Simulation summary

With r2SCAN meta-GGA, we obtain for tetragonal ordered Mg0.5Cd0.5S (space group P-4m2) (at 300 kelvin) a median phonon mean free path for heat conduction of 96 nm, a median speed of heat-carrying phonons of 2.6 km s⁻¹ and a τ_median of heat-conducting phonons of 38 ps.

Calculations on rhombohedral Rb2SnI6O18 (space group R-3) (at 300 kelvin) with r2SCAN meta-GGA yield a lattice heat conductivity of 1.3 W/m·K, a k_L (no isotope scattering) of 1.3 W/m·K, a phonon thermal conductivity κ_ph in grains of size 100 nm of 1.1 W/m·K, a lattice heat diffusivity of 0.64 mm²/s, a C_V/V of 1.98 MJ/(m³ K) and an anharmonic phonon line width in % of frequency (heat-capacity-weighted average) of 2.9.